Computed values

We ran optB88-vdW//rev-vdW-DF2 on (CH3)3CNH2 on acac-precovered Rh(111) (1.9 acac/nm²) (1.57 nm² cell, acac: acetylacetonate) (remark: the same calculation in rev-vdW-DF2 missed its lab check on clean surfaces) and found that its ΔE_ads (negative for stable adsorption) is -1.48 eV. When Ru(CH2CHCHCH2)(PhEt) adsorbed on Ru(10-15) precovered with 1.2 PhEt per nm² (1.69 nm² cell, PhEt: ethylbenzene) is calculated with r2SCAN+rVV10//rev-vdW-DF2 (remark: the same calculation in rev-vdW-DF2 missed its lab check on clean surfaces; an adsorbate's ring lies on the surface, and has nearly left its metal), the ΔE_ads (negative for stable adsorption) is -5.47 eV and the ΔE_ads relative to the clean surface (positive = weaker adsorption) is -0.39 eV. We ran rev-vdW-DF2 on CH3CH2OH adsorbed on Mo(110) with a precoverage of 10.7 CO nm⁻² (slab cell with a surface area of 1.12 nm²) (remark: this method missed its lab check on clean surfaces) and found that its ΔE_ads (negative for stable adsorption) is -0.50 eV and its ΔE_ads relative to the clean surface (positive = weaker adsorption) is 0.43 eV. We ran HSE06-D3//r2SCAN+rVV10 on GaN(10-10) with one NH2 on each top Ga and one H on each top N, with adsorbed HBr (adsorbed without dissociation, 1.01/nm²) (remark: not checked against measurements; at best metastable, as a reacted form is lower in r2SCAN+rVV10) and found that its binding energy to the surface (negative if bound) is -0.30 eV. When CH2CF2 on Ir(100) is calculated with rev-vdW-DF2 (remark: this method missed its lab check), the ΔE_ads (negative for stable adsorption) is -1.66 eV and the formation energy relative to CH4(g), HF(g) and H2(g) is 2.07 eV.